DFT results

Au2ZnGa2 (P63/mmc) | DFT (r2SCAN) | theoretical band gap in the presence of spin-orbit coupling: 0.00 eV
Pd2PtIn (#59) | DFT (r2SCAN) | CIELAB lightness L*: 81 | CIELAB red-green coordinate a*: 0.00 | yellowness (b*): 5 | C*: 5